Simulation summary

Task: estimate the DFT-LDA result for HfNbC₂ in P6̄m2, no. 187 (remark: doubtful: it includes the strain energy of another functional's geometry).
Answer: formation energy -0.54 eV atom⁻¹

Task: estimate the SCAN result for an isolated sheet of Bi₂S₃ (double layer, interlayer rotation 180°, S at the Bi top site).
Answer: ionisation energy 6.36 eV